amorphous InGaZnO_x (In/Ga/Zn molar ratio 1/2/1), H atom (neighbours Ga at 1.66 Å (which has 4 O), Zn at 1.78 Å (3 O); nearest O at 2.89 and 2.92 Å) at an O vacancy holding one H (charge +1; as H on metal; the missing O was bonded to 1 In, 1 Ga and 1 Zn; nearest metals Zn at 2.0 Å, Ga at 2.0 Å, In at 2.9 Å, Ga at 3.1 Å and Ga at 3.2 Å) by LAK on r²SCAN geometries (remark: such values missed their lab check, which had only other elements; a learned potential made the glass) → ²H quadrupole coupling C_Q (eQV_zz/h) 0.069 MHz, electric field gradient asymmetry parameter 0.27
zircon-type HfSiO4, fluorine replacing oxygen (F_O), spin-polarized, total moment 0 μB at charge state +1 and 1 μB at charge state 0 by DFT-r2SCAN (remark: one charge is never the lowest (negative U); the carrier changes its orbital on the way; one vibration describes it poorly; such barriers missed their lab check, and real ones can be far lower) → classical barrier to hole trapping by the defect in charge state 0, from configuration-coordinate curves 1.29 eV
O3≡Ge• dangling bond near the GeO2/Ge(001) interface, 3.7 Å into the amorphous GeO2 from interface 2, total charge 0, reaction: Ge-Cl + H2O → Ge-OH + HCl by r²SCAN + harmonic transition-state theory (remark: one path at one site in one model; an end point may not be fully relaxed; only H's modes are counted, with one too many at the saddle; no tunnelling; not checked against measurements) → factor by which the forward reaction is faster with hydrogen than with deuterium at 125 °C 3.1, factor by which the forward reaction is faster with hydrogen than with deuterium at 400 °C 1.8, hydrogen/deuterium rate ratio of the back reaction at 125 °C 1.5, hydrogen/deuterium rate ratio of the back reaction at 400 °C 1.3
bare a-Al2O3, O atom (bonded to H and C, and to Al of the surface) of intact adsorbed acetylacetone (enol), surface coverage 0.90 nm⁻² by PBEsol ΔSCF on r²SCAN+rVV10 geometries (remark: not checked against measurements; one small patch, and a learned potential made the glass; at best metastable, as a reacted form is lower) → O 1s XPS binding-energy shift w.r.t. O bonded to H and C in gas-phase 2,4-pentanedione (Hacac) 0.54 eV